DFT results

1L-copper tungsten sulfide/1L-antimonene was studied in r2SCAN+rVV10, where its E_b equals 12.66 meV/Å^2, its d_int equals 3.38 angstrom and its interlayer dipole step equals 0.118 eV.
OsTa on amorphous Al2O3 was studied in r2SCAN (remark: a learned potential made the glass; this method failed a lab check: effective work function on HfO₂), where its effective gate work function φ_m,eff equals 4.000 eV.
Within HSE06, tetragonal cadmium tin arsenide (110) grown on cubic indium phosphide (110) (remark: not checked against measurements) is found to have a valence band offset of CdSnAs2 with respect to InP of 0.49 eV and a conduction band offset of CdSnAs2 with respect to InP of -0.71 eV.
orthorhombic neodymium orthoborate (101) grown on orthorhombic disilicon dinitride oxide (110) was studied in r2SCAN+rVV10 with HSE06 band edges (remark: 4f levels left out), where its valence band offset of NdBO3 with respect to Si2N2O equals -1.36 eV and its conduction band offset of NdBO3 with respect to Si2N2O equals -1.59 eV.
La on α-Ga2O3(0001) was studied in r2SCAN with HSE06 band edges (remark: this method failed its lab check), where its E_c − E_F at the interface equals -0.15 eV and its E_F − E_v at the interface equals 4.77 eV.
Within r2SCAN, a film of crystalline HfMo on amorphous zirconia, interfacial oxygen 4.5 nm⁻² (remark: a learned potential made the glass) is found to have a work function of the separated electrode of 4.172 eV and an ideal work of separation with unrelaxed surfaces of 3.896 J/m2.
C2/m TiO(001) on R-3c Al6Ge5(11-20) was studied in r2SCAN+rVV10 with HSE06 band edges (remark: this method failed a lab check: a barrier's change between two metals on one substrate), where its E_c − E_F at the interface equals 0.34 eV and its E_F − E_v at the interface equals 0.47 eV.
Within r2SCAN+rVV10, chromium (110) on Hf-ended strontium hafnate (010) (remark: this method failed a lab check: a work of adhesion's change between two substrates) is found to have a reversible work per unit area to separate the interface into two free surfaces of 1.70 J/m2, a work of adhesion (capped at twice the metal surface energy) of 1.70 J/m2 and a Young's contact angle of 117 degrees.
Within r2SCAN, the trinickel boride–AlGaSb2 (110) interface is found to have an interface energy of 0.74 J/m2.
trigonal nickel ditelluride (0001) on trigonal tantalum hemicarbide (0001) was studied in r2SCAN+rVV10, where its work per unit area to separate the interface into two free surfaces equals 2.68 J/m2, its minimum interfacial distance equals 2.72 angstrom and its ΔΦ (NiTe2 relative to Ta2C) equals -0.39 eV.
the ZrIr3–silicon (100) interface was studied in r2SCAN, where its interface energy equals -0.01 J/m2.
Within r2SCAN with hybrid band edges, the amorphous TiZnO3/4H-SiC insulator-semiconductor interface (remark: a learned potential made the glass) is found to have a valence band offset (VBO, barrier for holes) of 1.922 eV.
Within HSE06 + spin-orbit coupling, In0.8125Al0.1875As/ZnS0.25Te0.75 on InP(110) is found to have a valence band offset of In0.8125Al0.1875As with respect to ZnS0.25Te0.75 of 0.262 eV, a computed energy gap of In0.8125Al0.1875As of 0.773 eV and a computed energy gap of ZnS0.25Te0.75 of 1.804 eV.
Within r2SCAN+rVV10, cubic scandium antimonide (100) on orthorhombic Sr2In2O5 (100) is found to have a minimum interfacial distance of 1.85 angstrom.
Within r2SCAN, the ErPt2–gallium nitride (0001) interface is found to have an interface energy of 0.92 J/m2.
the junction between indium arsenide and gallium antimonide, coherently strained to (001)-oriented GaSb was studied in HSE06 + spin-orbit coupling, where its conduction band offset of GaSb with respect to InAs equals 0.881 eV, its valence band offset of InAs with respect to GaSb equals -0.555 eV, its computed energy gap of InAs equals 0.263 eV and its computed energy gap of GaSb equals 0.589 eV. Experimentally, the interface of GaSb with InAs has a valence band offset of 0.51 eV (in size). Experimentally, the interface of InAs with GaSb has a conduction band offset of 0.88 eV (GaSb's edge is the higher, 300 K).